DFT results

TM run on Zn2SSe [P-4m2], at 1.5 GPa finished: volume = 20 Å³ per atom
HSE06+BSE run on tellurium dioxide [Fdd2, No. 43] (remark: doubtful: the k-points may have missed a band edge, or a crossing of bands) finished: binding energy of the lowest direct exciton = 0.648 eV
DFT (PBEsol) run on CaMgGe [F-43m, No. 216] finished: hole mass (harmonic mean over directions) = 1.060 m_e, shear modulus (Hill average) = 30.76 GPa, Young's modulus (Hill average) = 74.90 GPa, elastic constant C11 = 98.36 GPa, elastic constant C12 = 17.09 GPa
HSEsol run on LiZrBi [P4/nmm, No. 129] (remark: without LO-TO splitting) finished: top optical phonon = 302 cm⁻¹
r2SCAN meta-GGA run on Ti3ZrRu4 [Pmmm], on the lattice of Ti3NbRu4 finished: mean distance to the nearest neighbour = 2.632 Å, mean distance from the Zr site to its 8 nearest neighbours = 2.711 Å
r2SCAN meta-GGA run on PtPdNi2Si2 [P4mm, No. 99], uniaxially strained by +1.6% along [001] finished: volume = 13 Å³ per atom
vdW-DF3-opt1 run on LiC2S2 [C2/m] finished: mean electron mass = 0.50 electron masses
PBEsol+DMFT run on CrSi2 [P4/mmm] (remark: not the ground state) finished: largest lasting moment of a d shell in the paramagnet = 1.076 μB, largest instantaneous moment of a d shell = 2.146 μB, mass enhancement of the quasiparticles = 2.117
r2SCAN+D3(BJ) run on ZrSnS2Te2 [P3m1, No. 156], uniaxially strained by -1.5% along [11-20] finished: density of states within about 0.2 eV of the Fermi level = 0.171 states/eV per atom, energy relative to the unstrained cell = 1.268 meV/atom, uniaxial stress, positive in tension = -0.972 GPa
r2SCAN meta-GGA run on InAl2N3 [P3m1, No. 156], uniaxially strained by -2% along [0001] finished: mean transverse strain = 0.437 %
DFT (PBEsol) run on CaYIr2Ga [Imm2], +4.5% shear strain between [001] and [100] (remark: without LO-TO splitting) finished: top optical phonon = 237 cm⁻¹
DFT (PBEsol) run on Al6BAs7 [R3m, No. 160] finished: energy of formation = -0.3 eV per atom